DFT results

formula	space group	case	theory	remark	result	observed
monoclinic CuO11V4	Cm	-	r2SCAN+U	the magnetic order is undecided	magnetization M 0.06 μB per atom	-
orthorhombic GaLaTe2	Cmcm	-	HSEsol	-	volume 32.1 Å^3/atom	-
cubic Ge2O7Sc2	Fd-3m	-	derived from HSE06, and from the Bethe-Salpeter equation (on r2SCAN's bands, from G0W0's gap), with any spin-orbit correction	-	optical gap (first bright exciton, SOC-corrected) 5.83 eV	-
rhombohedral B6Co12Pa	R-3m	-	r2SCAN	-	magnetization M 0.46 μB per atom	-
monoclinic Mg5O6V	C2/m	-	r2SCAN	-	magnetization M 0.00 μB per atom	-
Sc2TeO6	P321	-	an optimally tuned hybrid (PBE-based, with a spin-orbit correction)	-	theoretical optimally tuned hybrid-functional separation between the lowest direct gap and the fundamental gap 0.10 eV	-
Ni3AlO6	P-3m1	(10-11) surface	r2SCAN	-	surface energy σ 1.09 J m-2	-
cotunnite-type BaI2	-	(010) slab	r2SCAN+rVV10	-	surface energy σ 0.33 J m-2	-
rhombohedral NaO2Tl	R-3m	-	the Wannier-Mott model (on r2SCAN's masses and permittivity)	by the Wannier-Mott model	theoretical electron–hole binding energy counted in the optical gap E_opt 0.14 eV	-
tokyoite (Ba2HMnO9V2)	-	-	r2SCAN+U	the magnetic order is undecided	highest magnetic moment on any atom 3.35 μ_B; magnetisation μ_0M 0.23 T; lowest energy among non-FM spin configurations, referenced to FM 0.0 meV per magnetic atom	-
monoclinic O5PaTa	C2/c	-	r2SCAN	-	magnetization M 0.00 μB per atom	-
cubic AuPb3	Pm-3m	-	r2SCAN, from the Fermi surface	-	average plasma frequency ω_p 6.66 eV	-
Na3Cu2FeO6	C2/m	-	r2SCAN+U	-	theoretical direct band gap 0.17 eV	-
K3AsSe3	P213	(301) surface	r2SCAN+rVV10	perhaps lowered by a distortion	surface energy σ 0.36 J m-2	-
Cs2Pd3Bi2	C2/m	-	r2SCAN+rVV10	-	current spin polarization P (majority minus minority) 0.00 %; rms Fermi velocity 5.05 10⁵ m/s; minimum plasma frequency over all directions 0.88 eV; resistivity × mean free path (ρλ) 31.2 10⁻¹⁶ Ω m²; ρλ along the best axis 16.2 10⁻¹⁶ Ω m²; ρλ figure of merit along the least favorable axis 200.5 10⁻¹⁶ Ω m²	-
chalcopyrite P2SiZn	I-42d	(110) slab	r2SCAN+rVV10	-	surface energy σ 1.12 J m-2	-
tetragonal BaBi2Cd	I4/mmm	-	r2SCAN+rVV10, with independent particles	-	optical constant k of the film at 193 nm 1.82; film RI at 193 nm 0.84	-
orthorhombic O3RhSr2	Immm	(001) slab	r2SCAN+rVV10	-	ionization energy 2.41 eV	-
tetragonal BaO12Sr3Zr4	I4mm	-	r2SCANh	-	theoretical E_gap 4.66 eV	-
monoclinic CaMgNbO6Sm	Pc	-	r2SCAN	-	enthalpy of formation -3.32 eV/atom	-
triclinic Ce7La4O20	P-1	-	r2SCAN	-	ε_s 26.5	-
monoclinic Al3GaN4	Pm	-	r2SCAN	-	maximum directional lattice thermal conductivity at 300 K from the Boltzmann transport equation with r2SCAN 174.74 W m-1 K-1	-
V2O5	P4/n	-	r2SCAN	-	bulk elastic modulus 31 GPa	V2O5 (Pmmn): bulk modulus = 50 GPa
rhombohedral BPSi2	R3m	-	r2SCAN	-	ρ 2.58 g cm⁻³; signed distance to the hull of all other phases (positive above) 280 meV atom⁻¹; cohesive energy per atom 4.69 eV/atom; DOS at the Fermi level 0.02 per eV per atom	-
orthorhombic N2Nb3	Immm	-	HSE06	-	magnetization M 0.00 μB per atom	-
CaBe2N2	I4/mcm	-	r2SCAN	-	magnetization M 0.00 μB per atom	-
Ti3Sn	Pm-3m	-	r2SCAN+rVV10	-	enthalpy of formation -0.32 eV/atom	-
tetragonal Sb2SnZn	I-42d	-	r2SCAN	-	volume 31.6 Å^3/atom	-
rhombohedral MgO6Ti2Zn	R3	-	Boltzmann equation in r2SCAN	-	wave-like tunneling fraction of the lattice thermal conductivity at 300 K from the Boltzmann transport equation with r2SCAN 8.70 %; lattice thermal conductivity anisotropy ratio κ_max/κ_min at 300 K (BTE, r2SCAN) 1.12; smallest principal value of the lattice thermal conductivity tensor at 300 K calculated with the r²SCAN functional 5.87 W m-1 K-1; average relative linewidth ⟨Γ/ω⟩ at 300 K from the r2SCAN phonon Boltzmann equation 2.62 %; directionally averaged lattice thermal conductivity κ_L at 300 K from the r2SCAN phonon BTE 6.33 W m-1 K-1	-
hexagonal BaCu	P6_3/mmc	-	rev-vdW-DF2	-	volume 34.5 Å^3/atom	-
stannite Ag2S4SnZn	-	(001) slab	r2SCAN+rVV10	-	surface energy σ 0.51 J m-2	-
monoclinic CrO7P2	P2_1	-	r2SCAN+U	-	mean free path at which the normalized cumulative κ_ph reaches 0.5 at 300 K in r²SCAN+U BTE calculations 19.2 nm; Γ_4ph/Γ_total of heat-carrying phonons at 300 K (r2SCAN+U, BTE) 17.8 %	-